## (100)-oriented cobalt aluminide surface in No. 59, film 6.7 angstroms in thickness
MACE-MPA-0 (machine-learned potential) results
surface energy: 1.8 J m⁻²